Computed values

formula, space group, theory, formation energy per atom [eV/atom]
BeZnS2, P3m1, PBEsol, -0.90